NbAg5Zn4 in P4/mmm / PBEsol+DMFT / calculated energy gap: 0.0 eV